When ordered HfS1.75Se0.25 (P3m1, trigonal) is calculated with PBE+D3(BJ), the elastic constant C13 is 7.94 GPa, the elastic constant C33 is 42.34 GPa, the elastic constant C44 is 12.00 GPa and the Poisson's ratio (Hill average) is 0.208.
When CuAu-I ordered In0.5Ga0.5As is calculated with PBE+D3 (remark: doubtful), the elastic constant C13 is 43.50 GPa, the elastic constant C33 is 87.18 GPa and the elastic constant C44 is 40.23 GPa.
When ScSbSe3 (R3m, rhombohedral) is calculated with DFT-LDA, the elastic constant C13 is 21.17 GPa, the elastic constant C33 is 62.28 GPa, the elastic constant C44 is 23.37 GPa and the Poisson's ratio (Hill average) is 0.241.
We ran DFT-LDA on ordered In0.5Ga0.5S (P-6m2, hexagonal) and found that its elastic constant C13 is 13.80 GPa, its elastic constant C33 is 41.83 GPa and its elastic constant C44 is 10.46 GPa.